First-principles data

Crystal; Space group; System; Functional; Remark; Result
wurtzite AlN; -; aluminum-site hafnium complexed with aluminum-site hafnium (Hf_Al–Hf_Al), charge 0, spin 1, about Cs symmetry, nucleus: Al with 4 N at 1.84 to 1.90 Å, 3.19 Å from the atom with the most spin, mean of 2 alike; hybrid DFT (HSE06); "the ground state is unsure; the isotropic part lacks core polarization"; "a_iso(²⁷Al) 22.0 MHz; b(²⁷Al) = (A_∥ − A_iso)/2 1.30 MHz"
adsorbate-free W(110); -; "band of the C-H stretch of CH bonded to two C and W (the highest in wavenumber of 3 such; 2 modes per cell) at the reacting site after the step aniline → NHPh* + H* (aniline dissociates at a bond to H), cell area 1.1 nm²"; r²SCAN+rVV10; "such values missed their lab check in r2SCAN+rVV10; the product may have lower forms"; "harmonic wavenumber of the lowest mode in the band 3150 cm⁻¹; max. harmonic freq. in the band 3156 cm⁻¹"
α-cristobalite SiO2(101) with 4.9 single silanols per nm²; -; "reaction In-O-H* + SiMe3(NMe2) → In-O-SiMe3* + HNMe2 (next cycle's ligand exchange; following O-H* + InMe3 → O-InMe2* + CH4 and then O-InMe2* + H2O → O-InMe(OH)* + CH4 and then O-InMe(OH)* + H2O → O-In(OH)2* + CH4; the grafted In is bonded to one O and one OH of the surface), 1.63 nm² cell"; r²SCAN+rVV10; the starting surface has a lower form; Δμ_z per cell (z outward, surface after the step minus surface before, any gaseous product removed) 0.11 e Å
clean p(2×2)-reconstructed Si0.5Ge0.5(100) surface with asymmetric dimers; -; N atom (bonded to H and 2 Si, and to Si of the surface) of intact adsorbed SiMe3(NHSiMe3), coverage 0.82 × 10¹⁴ cm⁻²; PBEsol ΔSCF on r²SCAN+rVV10 geometries; "its lab check passed, but had no case like this; one random arrangement of the alloy"; E_B(N 1s) (adsorbate-free surface E_vac = 0, calibrated to one experimental line) 404.41 eV
hydroxylated α-Al2O3(0001), with 15.3 bridging OH per nm²; -; "reaction O-H* + (O)2SiH(NMe2)* → (O)3SiH* + HNMe2 (later ligand exchange; following O-H* + SiH(NMe2)3 → O-SiH(NMe2)2* + HNMe2 and then O-H* + O-SiH(NMe2)2* → (O)2SiH(NMe2)* + HNMe2; the grafted Si is bonded to two O of the surface), 1.37 nm² cell"; HSE06-D3(BJ)//r²SCAN+rVV10; "not checked against measurements; the by-product is still bonded"; "E_adsorbed products − E_reactants, before desorption -0.06 eV; ΔE_des (gaseous product) 0.57 eV"
Ta4N5; I4/m; Ru on N's site, the lowest of the inequivalent sites, rich limits set by the pure elements or spontaneous vacancies, ignoring other compounds; optB86b-vdW on r²SCAN geometries; not checked against measurements; "solution energy of Ru under Ta-rich conditions, relative to bulk Ru 1.88 eV; solution energy of Ru under N-rich conditions, relative to bulk Ru 3.93 eV"
reaction Ru(hfac)2(CO)2(g) + 2 AlH3(N(CH3)3)(g) → Ru(s) + 2 AlH2(hfac)(g) + 2 N(CH3)3(g) + 2 CO(g) + H2(g); -; hfac: hexafluoroacetylacetonate; ωB97M-V with measured sublimation enthalpies; this method missed its lab check; ΔH(298 K) of reaction -1.12 eV
a-InGaZnO (In:Ga:Zn = 2:1:2); -; "In atom (neighbours O at 2.08, 2.13, 2.16, 2.17 and 2.19 Å; nearest metal Ga at 3.07 Å; 2.22 Å from the defect) at an O vacancy with one H 3.3 Å away (charge 0; as H on metal; the missing O was bonded to 1 In, 1 Ga and 1 Zn; the metals nearest to the vacant site are In at 1.7 Å, Zn at 2.1 Å, In at 2.2 Å, Ga at 3.4 Å and In at 3.5 Å)"; DFT (r2SCAN); "not checked against measurements; a learned potential made the glass; this method's Ga and In couplings were 30 to 70% too small in two measured radicals; the isotropic part lacks core polarization; this form is never the stable one in HSE06"; "a_iso(¹¹⁵In) 325 MHz; ¹¹⁵In A-tensor principal value (smallest by absolute value) 300 MHz; A_mid(¹¹⁵In) (hyperfine principal value of intermediate magnitude) 301 MHz; principal hyperfine parameter A_ii of ¹¹⁵In (largest in magnitude) 372 MHz"
N on O's site near the interface of amorphous HfO2 on amorphous InGaZn4O7; -; 0.8 Å into the amorphous InGaZn4O7 from interface 2, at a site bonded to 1 Hf + 1 In + 2 Zn; hybrid DFT (HSE06); "one site in one model; a metastable level; the glass itself may hold the carrier; includes a wider rearrangement of the stack; not converged with the cell's size; this method missed its lab check"; "(+2/+1) charge transition level above the VBM of amorphous HfO2 2.35 eV; E_CBM(a-HfO2) − ε(+2/+1) 3.20 eV"
low-density amorphous InGaZnO4 (4.75 g/cm³); -; "metal with a share of the trapped electrons at interstitial H (charge -1; with two electrons trapped on metals)"; DFT (r2SCAN); "such values missed their lab check; a learned potential made the glass; some sites may ionize in a larger cell; some sites aren't minima in HSE06; some sites include a lasting rearrangement of the glass; most sites are probably less stable than at charge +1"; "average magnitude of C_Q(⁶⁷Zn) over 8 such Zn sites 27.6 MHz; smallest absolute ⁶⁷Zn NQCC (C_Q) of 8 sites with Zn in that position 16.3 MHz; max abs(C_Q) of ⁶⁷Zn over 8 sites where the atom is Zn 42.3 MHz; 1σ variation over 8 Zn sites in the unsigned ⁶⁷Zn NMR quadrupolar coupling C_Q 9.3 MHz"
bilayer of GaSe-type GaInSe2 (Se-Ga-In-Se from the bottom) on ZrSe2 in AbC BccB stacking; -; anion positions in capital letters, lowest plane first, strained to remove the lattice mismatch; r²SCAN+rVV10; not checked against measurements; "energy relative to AbC AbbA stacking 16.10 meV per unit cell; interlayer spacing d (between the facing atomic planes) 3.257 Å; potential step ΔV (upper minus lower vacuum) -271.5 mV; interlayer shear mode frequency in the rigid-layer approximation 11.3 cm⁻¹; layer-breathing phonon frequency with the layers treated as rigid 26.9 cm⁻¹; areal density of electrons transferred from the bottom to the top layer -0.66 ×10¹² cm⁻²"
trigonal YOF; -; yttrium-site barium (Ba_Y); DFT (r2SCAN); -; "N_unpaired (q = +1) 0.0; N_unpaired (q = 0) 1; N_unpaired (q = -1) 0.0"
the reaction Al(Me-amd)Cl2* → AlCl2* + Me-amd* on Al/Cu-terminated θ-CuAl2(101); -; Me-amd: N,N'-dimethylacetamidinate; RPBE//rev-vdW-DF2; this method puts whole depositions too far uphill; ΔE_rxn (species adsorbed separately) 0.29 eV
Si3N4/GaN structure with polar interfaces; -; "N atom (bonded to 2 Si at 1.73 to 1.75 Å and 1 Ga at 1.94 Å; 0.0 Å from the defect's centre; 1.2 Å into the amorphous Si3N4 from the interface at the Ga face (0001) of GaN) at an N dangling bond (backed by two Si and one Ga) (charge -1; 1.2 Å into the amorphous Si3N4 from the interface at the Ga face (0001) of GaN) in a stack"; hybrid DFT (HSE06); one small model of the interface; N IAO charge (ground state) -1.05 e
cluster of 4 tungsten atoms on hydroxylated monoclinic HfO2(-111) with terminal and bridging OH densities of 2.3 and 2.3 per nm²; -; energetically preferred 3D or upright adsorption geometry; r²SCAN+rVV10; -; "minimum intra-cluster W-W bond length 2.29 Å; shortest adsorbate–O(surface) distance 2.12 Å; sum of the Bader charges of the cluster atoms 0.82 e; total Hirshfeld spin moment of the cluster 1.6 Bohr magnetons; binding energy of the cluster to the surface, relative to the free cluster in the same frozen geometry (positive if bound) 6.88 eV"
1.9 HF/nm² adsorbed on hydroxylated monoclinic ZrO2(001) with an initial bridging-OH coverage of 7.5 nm⁻²; -; 1.07 nm² surface cell; r²SCAN+rVV10; from a provisional projection; "ICOHP(H-O), mean for added H bonded to 1 O -9.28 eV; avg. H-O bond order from ICOBI, added H on 1 O 0.78"
orthorhombic IrSi; Pnma, #62; cleavage along the (101) plane, isostructural with MnP, b axis shortest and c longest, split between layers 0.98 Å apart to give two silicon-terminated surfaces; DFT (r2SCAN); -; "energy per unit area to pull the two half-crystals rigidly apart by 1.05 Å 3.089 J m-2; energy per unit area to pull the two half-crystals rigidly apart by 1.4 Å 3.797 J m-2; energy per unit area to pull the two half-crystals rigidly apart by 1.9 Å 4.291 J m-2; energy per unit area to pull the two half-crystals rigidly apart by 2.6 Å 4.597 J m-2; energy per unit area to pull the two half-crystals rigidly apart by 3.6 Å 4.722 J m-2; energy per unit area to pull the two halves far apart without relaxation 4.764 J m-2"
bare anatase TiO2(101); -; "C atom (bonded to 3 H and C; one of 3 alike) of intact adsorbed GaEt3, coverage 0.86 per nm²"; PBEsol ΔSCF on r²SCAN+rVV10 geometries; not checked against measurements; C 1s chemical shift ΔE_b against C with 3 H and one C as neighbours in triethylgallium vapour -0.85 eV
fluorine substituting for oxygen in amorphous indium zinc oxide with In:Zn = 1:2; -; at an O site originally bonded to Zn at 1.93 Å, Zn at 2.07 Å, Zn at 2.07 Å, Zn at 2.15 Å, Zn at 2.16 Å, Fermi level at the conduction band minimum, against ½F2 and ½O2; HISS; "a learned potential made the glass; not checked against measurements; one site in one model"; formation energy of the defect in the +1 charge state -1.08 eV
diamond cubic Si; Fd-3m, #227; substitutional indium dopant complexed with a substitutional platinum dopant (In_Si–Pt_Si), charge 0, spin 1/2, about Cs symmetry, nucleus: Si with 1 Pt at 2.32 Å and 3 Si at 2.34 to 2.39 Å, 4.02 Å from the atom with the most spin, mean of 2 alike; r²SCAN on HSE06 geometries; the isotropic part lacks core polarization; "isotropic hyperfine interaction with the ²⁹Si nucleus -17.9 MHz; axial spin-dipolar term b of the ²⁹Si A-tensor (A∥ = a_iso + 2b) -6.29 MHz"
N_2O≡Si• dangling bond with added H, near the Si2N2O/Si(001) interface; -; a-Si2N2O side of interface 2, d = 3.4 Å; HISS; "one site in one model; a lower structure may be missing; a form with H as a separate proton is probably lower; not checked against measurements"; "binding energy of H relative to a free H atom (positive if bound), charge state 0 before and after binding 3.80 eV; binding energy E_b with respect to a free H atom (E_F at the Si VBM, E_b > 0 if bound) 1.81 eV"
hexagonal TaSi2; P6_222, #180; isolated [10-10] wire in vacuum, 0.97 nm in diameter,, 42 atoms/cell, cell formula Ta14Si28, 300 K, I ∥ wire axis; PBEsol + non-self-consistent spin-orbit coupling on rescaled r²SCAN geometries; "not checked against measurements; partly reconstructed from the ideal cut"; "ballistic conductance G_b 2.55 G₀; ballistic conductance per unit cross-sectional area 0.271 ×10¹⁵ S/m²; area-normalized ballistic conductance relative to bulk 0.756; conductivity normalised by its bulk value at the same constant τ 0.441"
WC; P-6m2; Pd migration by the vacancy mechanism, on W's site, paired with a vacancy of W; RPBE on r²SCAN geometries; "not checked against measurements; activation energies built on it missed their lab check"; "in-plane migration barrier, (001) plane 3.80 eV; upper bound on the 3D migration barrier 4.27 eV; highest saddle-point energy for solute jumps, relative to the most stable solute–vacancy pair 3.07 eV"
added Nb atom in a-TaB2; -; geometry-optimized from the largest cavities, site average; RPBE on r²SCAN geometries; "not checked against measurements; a learned potential made the glass"; solution energy relative to bulk Nb -0.27 eV